We ran PBEsol on tetragonal Mg<sub>2</sub>HgCdS<sub>4</sub> (magnesium mercury cadmium sulfide) in I-42m, No. 121 and found that its magnetic moment per atom is 0.0 μB/atom. We ran HSEsol on cubic Cs<sub>16</sub>TlAg<sub>7</sub>Nd<sub>8</sub>Br<sub>48</sub> in Fm-3m, No. 225 (remark: 4f moments left out) and found that its magnetic moment per atom is 0.0 μB/atom. When tetragonal RuTaO<sub>4</sub> (ruthenium tantalum oxide) in I4<sub>1</sub>md, No. 109 is calculated with r²SCAN (remark: the magnetic order is undecided), the magnetic moment per atom is 0.2 μB/atom. We ran HSE06 on orthorhombic SrHgSiS<sub>4</sub> in Ama2, No. 40 and found that its magnetic moment per atom is 0.0 μB/atom.